Q: What does optB88-vdW//r2SCAN+rVV10 give for trimethylaluminium adsorbed on NH2/NH-terminated amorphous Si3N4 (4.3 NH2/nm², 4.3 NH/nm²) (1.16 nm² cell) (remark: not checked against measurements; one patch of a glass that a learned potential made; the slab has a lower form)?
A: The non-dissociative adsorption energy (negative if bound) is -1.63 eV.

Q: What does r2SCAN+rVV10 give for MoCl5 adsorbed on a full inhibitor layer of butanethiol (bound by BuSH → C4H9S* + ½ H2; 6.1 per nm²) on Cu (111), bare (1.48 nm² cell) (remark: not checked against measurements; the adsorbed precursor is ionized, so this holds only at about one per cell)?
A: The non-dissociative adsorption energy (negative if bound) is -1.27 eV.